Calculated properties

Cr2RhN in R3m, (11-20) surface, 5.4 Å film
functional: HSE06 hybrid DFT
remark: doubtful
D(E) averaged from about 0.2 eV below to about 0.2 eV above E_F: 0.317 states/eV per atom